Calculations on the (101) surface of TlAlPo2 (space group I4/mcm) (10.7 Å film) with DFT (LDA) yield an electron affinity of 3.93 eV.
With HISS, we obtain for As substituting for P in a sheet of NaAlP2Se6 (7.14% As) an electron affinity of 3.64 eV.
Calculations on the Li₂HgSiSe₄ (100) surface (space group I4̄2m, tetragonal) (8.6 Å film) with EV93 yield an electron affinity of 3.91 eV.
With DFT-HSE06, we obtain for the Ga₃N₂P (100) surface (space group Imm2, orthorhombic) (5.1 Å film) an electron affinity of 3.88 eV.
With HISS+SOC, we obtain for the (010) surface of Ag2TeS3 (space group Cc) (5.7 Å film) an electron affinity of 3.35 eV.
With SG4, we obtain for the (11-20) surface of InAl4As4Sb (space group R3m) (8.3 Å film) an electron affinity of 4.07 eV.
With EV93, we obtain for the (010) surface of BaTeI (space group Immm) (13.0 Å film) an electron affinity of 2.91 eV.
With DFT-PBEsol, we obtain for the strontium pyrotantalate (110) surface (space group C2/m, monoclinic) (5.6 Å film) an electron affinity of 2.60 eV.
Calculations on the Cs₂NaScH₆ (110) surface (space group Fm3̄m, cubic) (12.5 Å film) with HLE17 yield an electron affinity of 2.89 eV.
Calculations on the Sn₂GeSi (110) surface (space group I4̄2d, tetragonal) (8.6 Å film, hydrogen-capped) with DFT-r2SCAN yield an electron affinity of 3.45 eV.
Calculations on the YAuO (100) surface (space group P4/nmm, tetragonal) (9.5 Å film) with DFT-PBEsol yield an electron affinity of 3.61 eV.
With DFT-PBEsol, we obtain for the (010) surface of LaTaN2O (space group Pbcm) (11.2 Å film) an electron affinity of 3.65 eV.